Simulation summary

Ca2InIrN [P4/mmm]; r2SCAN+SOC; near-Fermi-level density of states (DOS, window half-width ≈ 0.4 eV) 0.426 states/eV per atom
wolframite-type GaO4Ta, tantalum-site sodium, 1 in every 8 substituted; GGA-PBEsol; substitutional energy 12.94 eV
Ba2CaO3 [Immm]; rigid-ion Morse (force field); Voigt–Reuss–Hill shear modulus 36.44 GPa; E_VRH 92.81 GPa; polycrystalline Poisson's ratio ν (Hill average) 0.274; polycrystalline P-wave velocity 4.603 km/s; v_t (polycrystal) 2.570 km/s; Debye temperature derived from elastic moduli 323.9 K
AlHf4Ni [I422], neutral aluminum on the nickel site, 24-atom supercell, referenced to the pure elements; r²SCAN; energy of formation 0.04 eV
CdHgMg2Se4(11-20) [P3m1], 8.6 Å thick film; N12; computed minimum direct energy gap 1.642 eV
Ge6Y5 [Cmmm], germanium-site gallium (9-fold site), x_Ga = 8.33%; r²SCAN (remark: doubtful: the cells may differ in a second way, such as a distortion that only some of them made, so their differences needn't come from the stated change); near-Fermi-level density of states (DOS, window half-width ≈ 0.4 eV) 0.405 states/eV per atom
Hg2S4TeZn3 [Cm]; r²SCAN; mean atomic volume 23.9 Å3/atom
DyIS [Pmmn], 2D sheet, layer count 2; rVV10 (remark: not the ground state; doubtful: the cells may be in different spin or electronic states, so their differences needn't come from the stated change); maximum site-projected spin moment 4.810 Bohr magnetons
MgTiPdIn [P4mm], Co substituting for Pd, 12.5% Co; r²SCAN; near-Fermi-level density of states (DOS, window half-width ≈ 0.4 eV) 0.687 states/eV per atom
In2MgSSeTe2 [P1]; HSE; Debye temperature derived from elastic moduli 185.4 K
In2PSb(010) [P21/m], 11.0 Å thick film; MS0; computed band-gap energy 0.00 eV
In3Se4 [R-3m], indium-site tantalum (6-fold site), x_Ta = 8.33%; DFT-LDA; near-Fermi-level density of states (DOS, window half-width ≈ 0.4 eV) 0.348 states/eV per atom
InSiS3 [P-31m]; rev-vdW-DF2; ΔH_f -0.69 eV per atom
Ti3Ir4In [P4/mmm]; optB88-vdW; near-Fermi-level density of states (DOS, window half-width ≈ 0.4 eV) 0.687 states/eV per atom
Co3IrMo12 [Fm-3]; PET-OMat-S (machine-learned potential); mean atomic volume 14.7 Å3/atom
Hf2PSe2 [R-3m], 2D sheet, 1 monolayer; OFR2; near-Fermi-level density of states (DOS, window half-width ≈ 0.2 eV) 0.311 states/eV per atom
CoPt, (001) surface slab, around 7 angstroms thick, outermost platinum swapped out for rhodium; GGA-PBEsol (remark: doubtful); near-Fermi-level density of states (DOS, window half-width ≈ 0.2 eV) 1.570 states/eV per atom
BN2Zr4 [P21/m], neutral nitrogen vacancy defect, 28-atom simulation cell; r²SCAN; near-Fermi-level density of states (DOS, window half-width ≈ 0.4 eV) 0.437 states/eV per atom
CoSiTa [Pnma], neutral cobalt on the silicon site, 24-atom simulation cell; HSE; near-Fermi-level density of states (DOS, window half-width ≈ 0.4 eV) 0.315 states/eV per atom
InTi2 [Cmcm]; HSE (remark: doubtful: it includes the strain energy of another functional's geometry); ΔH_f -0.17 eV per atom
Au3Bi4Gd3 [I-43d], bismuth-site antimony, 1 in every 16 substituted; HSE (remark: doubtful: the k-points may have missed a band edge, or a crossing of bands); computed widest band gap in the vicinity of the Fermi level 0.630 eV; computed ε(lowest unoccupied) − ε(highest occupied) 0.630 eV
Cu2InSSe2 [Cc]; GGA-PBEsol; Debye temperature derived from elastic moduli 234.3 K
Ba3SrPt [R-3m], Ca substituting for Sr, 1 in 7; r²SCAN (remark: doubtful: it includes the strain energy of another functional's geometry); substitutional energy 0.04 eV
Al2GaPSb2(010) [Cm], 6.3 Å thick film; DFT-LDA; ionisation energy 5.16 eV
Ga3P2As [P63mc], Cd substituting for Ga (next to 1 As and 3 P), 1 in 24; MN15; computed widest band gap in the vicinity of the Fermi level 1.883 eV; computed ε(lowest unoccupied) − ε(highest occupied) 0.000 eV
Fe3O4 [I41/amd], Ir substituting for Fe (6-fold site), 1 in 12; BLYP; near-Fermi-level density of states (DOS, window half-width ≈ 0.4 eV) 0.856 states/eV per atom; spin polarization near E_F -39.56 %; cell spin magnetic moment 49.64 Bohr magnetons; maximum site-projected spin moment 3.900 Bohr magnetons
TaNbPd12Zn2 [I4/mmm]; AM05 (remark: doubtful: it includes the strain energy of another functional's geometry); ΔH_f -0.47 eV per atom
HgPt, (110) surface slab, around 8 angstroms thick, outermost mercury swapped out for manganese; HSE; magnetic moment 1.25 μB per atom
InScZr, (100) surface slab, around 8 angstroms thick, outermost indium swapped out for lead; TASK (remark: doubtful); near-Fermi-level density of states (DOS, window half-width ≈ 0.2 eV) 0.847 states/eV per atom
CuHfTi(110) [I4mm], 8.6 Å thick film; HSE; near-Fermi-level density of states (DOS, window half-width ≈ 0.2 eV) 0.864 states/eV per atom
O6ScTaTi(100) [P42nm], 9.4 Å thick film; HSE; ionisation energy 8.81 eV
La2PtPd2 [Immm], (010) surface, 13.3 Å film; HSEsol; computed band-gap energy 0.00 eV